First-principles data

At the PBEsol level, the (110) surface of Ti4Ru5Ga [P4/mmm] (8.6 Å film) shows a work function Φ of 4.63 eV.
At the LDA level, a film with its surfaces parallel to the (001) planes of Au2Cu3 (thickness ≈ 15 Å, Ag substituted for the outermost Au) shows a work function Φ of 4.42 eV.
According to PBEsol, the (110) Y2RuNi surface [P4/mmm, no. 123] (7.1 Å thick film) has a work function Φ of 3.71 eV.
At the r²SCAN+SOC level, the (10-11) RuIr4 surface [R-3m, no. 166] (9.3 Å thick film) shows a work function Φ of 5.25 eV.